Computed values

- Ga$_{2}$Ag$_{3}$, (0001)-oriented film, ~11 Å thick, outermost Ga replaced by Sn: DFT-r2SCAN computed band gap 0.00 eV